Cu₂CaGeS₄ in I-42m, selenium-for-sulfur substitution, 1 in every 16 substituted by r2SCAN meta-GGA → lattice parameter along the a axis 5.927 Å, c-axis length 9.345 Å, average bond length at the dopant site (3 nearest neighbors) 2.436 Å, change in cell volume per atom 0.522 %
Al₂ScSi in P4/mmm, indium-for-aluminum substitution, 1 in every 16 substituted by r2SCAN meta-GGA → lattice parameter along the a axis 3.951 Å, c-axis length 4.299 Å, average bond length at the dopant site (12 nearest neighbors) 2.974 Å, change in cell volume per atom 1.688 %
beta-Ga₂O₃, arsenic-for-gallium substitution (4-fold site), 1 in every 12 substituted by HSE06 hybrid DFT → lattice parameter along the a axis 12.34 Å, b 3.038 Å, c-axis length 5.999 Å, average bond length at the dopant site (4 nearest neighbors) 1.953 Å, change in cell volume per atom 2.554 %
TaZr₂Ba₃O₉ in P-3m1, nitrogen-for-oxygen substitution (next to 2 Zr), 1 in every 18 substituted by r2SCAN meta-GGA → lattice parameter along the a axis 5.902 Å, c-axis length 7.233 Å, average bond length at the dopant site (2 nearest neighbors) 2.027 Å, change in cell volume per atom 0.578 %
Al₃Ga₄As₆Sb in Cm by r2SCAN meta-GGA → lattice parameter along the a axis 7.030 Å, b 4.061 Å, c-axis length 23.33 Å
SnTi₃C in P4/mbm by r2SCAN meta-GGA → lattice parameter along the a axis 5.936 Å, c-axis length 4.298 Å, volumetric mass density 6.017 g cm⁻³, average nearest-neighbour interatomic distance 2.268 Å, minimum nearest-neighbour distance 2.109 Å
Zn₂Si₂P₃As in C2 by r2SCAN meta-GGA → lattice parameter along the a axis 11.85 Å, b 5.423 Å, c-axis length 5.443 Å
yuanjiangite (SnAu), palladium-for-gold substitution, 1 in every 16 substituted by r2SCAN meta-GGA → lattice parameter along the a axis 4.335 Å, c-axis length 5.606 Å, average bond length at the dopant site (8 nearest neighbors) 2.792 Å, change in cell volume per atom -0.836 %
PtLa₃Te₂, slab cut parallel to the (100) plane, approximately 9 Å thick, indexed in the unit cell of the ordered structure by DFT (PBEsol) → lattice parameter along the a axis 4.464 Å, b 18.60 Å, average nearest-neighbour interatomic distance 2.966 Å, out-of-plane distance between the outermost atoms 7.401 Å
BaSr4Zn in P4/mmm by r2SCAN meta-GGA → lattice parameter along the a axis 4.052 Å, c-axis length 17.58 Å
Pt₃ZrMg₂ in P4/mmm, scandium-for-zirconium substitution, 1 in every 4 substituted by r2SCAN meta-GGA → lattice parameter along the a axis 3.075 Å, c-axis length 10.42 Å, average bond length at the dopant site (12 nearest neighbors) 2.917 Å, change in cell volume per atom -0.221 %
Al₃InP₃Sb in Cm by r2SCAN meta-GGA → lattice parameter along the a axis 7.038 Å, b 4.065 Å, c-axis length 13.54 Å, volumetric mass density 3.573 g cm⁻³, average nearest-neighbour interatomic distance 2.430 Å, average bond length from Al to its 4 closest atoms 2.484 Å